DFT results

Crystal  Symmetry  Case  Functional  Remark  Result
LaAu2Ag2  I4/mmm  -  hybrid DFT (HSE06)  without LO-TO splitting  highest phonon wavenumber at q = 0 (without LO–TO splitting) 141 cm⁻¹
cubic NiMoTi2  Fm-3m, no. 225  -  LAK  -  formation enthalpy -0.24 eV per atom
monoclinic Ga4Co6VMn  C2/m, no. 12  -  SevenNet-0 (machine-learned potential)  -  lowest optical-branch frequency at the BZ center (negative for an imaginary mode) 62.03 cm⁻¹
monoclinic BaAs3  C2/m, no. 12  -0.8% biaxial strain in the (001) plane  HSE12s+SOC  -  calculated E_gap 0.00 eV
rhombohedral AlY3Sb4  R3m, no. 160  -  DFT (r2SCAN)  -  calculated E_gap 1.26 eV
cubic Cu4AuZr  F-43m, no. 216  -  EAM (force field)  -  cell volume per atom 13.8 Å3/atom
hexagonal ordered Mo2Sn0.5Ge0.5C  P-6m2, no. 187  -  DFT-PBEsol  -  bulk modulus B_0 215 GPa
Al3AsSb2  I-4m2  -3.6% biaxial strain in the (001) plane, other dimensions held  DFT-PBEsol  -  elastic strain energy 31.59 meV per atom; mean in-plane stress σ_∥ (positive = tensile) -5.613 GPa